DFT results

At the rev-vdW-DF2 level, scission of surface-bound Ti(HF)(NH)F into surface-bound Ti(NH)F and HF on the N/Ti termination of TiN(100) (remark: this method missed its lab check; freeing the products takes more than this barrier; a reactant or product has no intact minimum) shows an activation energy from the adsorbed reactant of 0.20 eV. According to RPBE//rev-vdW-DF2, SiHCl2(a) → SiCl2(a) + H(a) on the Cu(111) facet has an activation energy from the adsorbed reactant of 0.26 eV. According to rev-vdW-DF2, the elementary step Mo(NH3)Cl* → Mo(HCl)(NH2)* on β-Mo2N(001) with Mo/N termination (remark: this method missed its lab check; only an estimate, as no saddle converged) has an activation energy from the adsorbed reactant of 2.07 eV. At the rev-vdW-DF2 level, the reaction iPr-dad* → CH3CH(CH3)NCHCHNC(CH3)CH3* + H* on Al/Ni-terminated NiAl(110) (iPr-dad: 1,4-diisopropyl-1,4-diazabutadiene) (remark: this method missed its lab check) shows an activation energy from the adsorbed reactant of 0.70 eV and a transition-state level on the energy profile, with the gas-phase reactant as zero of -1.45 eV. According to r2SCAN+rVV10//rev-vdW-DF2, SiHOC(CH3)(CHC(CH3)(O))* → SiOC(CH3)(CHC(CH3)(O))* + H* on Rh(111) (remark: the same calculation in rev-vdW-DF2 missed its lab check; the slab's lower magnetic state isn't used) has an activation energy from the adsorbed reactant of 0.17 eV. According to optB88-vdW//rev-vdW-DF2, the elementary step CH3C(CH2)CH2* → CH3C(CH)CH2* + H* at the Al/Sc-terminated (111) surface of Al3Sc (remark: the same calculation in rev-vdW-DF2 missed its lab check) has an activation energy from the adsorbed reactant of 0.93 eV. According to r2SCAN+rVV10//rev-vdW-DF2, CHNH2(a) → CHNH(a) + H(a) on the Ru(10-11) facet (remark: the same calculation in rev-vdW-DF2 missed its lab check) has an activation energy from the adsorbed reactant of 0.68 eV. At the RPBE//rev-vdW-DF2 level, the N(CH3)2 detachment step on Al–Rh-terminated RhAl(110) (AlCp(N(CH3)2)2* → AlCp(N(CH3)2)* + N(CH3)2*) shows an activation energy from the adsorbed reactant of 0.28 eV and a transition-state level on the energy profile, with the gas-phase reactant as zero of -0.01 eV. At the optB88-vdW//rev-vdW-DF2 level, the reaction CH2C* → CHC* + H* on Ir(111) precovered with 3.9 I per nm² (1.03 nm² cell) (remark: the same calculation in rev-vdW-DF2 missed its lab check on clean surfaces' barriers) shows an activation energy from the adsorbed reactant of 1.57 eV, a reverse barrier height, E_b,rev, from products at infinite separation on the surface of 0.64 eV and a change in apparent activation energy relative to the clean surface, both measured from the gas phase of 0.46 eV. According to r2SCAN+rVV10//rev-vdW-DF2, the reaction CH4* → CH3* + H* on Si-terminated TiSi(210) (axes b < c < a) (remark: the same calculation in rev-vdW-DF2 missed its lab check) has an activation energy from the adsorbed reactant of 1.20 eV and a transition-state level on the energy profile, with the gas-phase reactant as zero of 0.91 eV. According to rev-vdW-DF2, SiI3N(CH3)2* → N(CH3)2* + SiI3* on Si-terminated Mo3Si(110) (remark: this method missed its lab check; an adsorbate has partly split) has an activation energy from the adsorbed reactant of 0.33 eV. At the rev-vdW-DF2 level, the reaction Rh(PF3)* → Rh* + PF3* on Si-terminated MnP-type RhSi(011) (axes b < a < c) (remark: this method missed its lab check) shows an activation energy from the adsorbed reactant of 1.48 eV.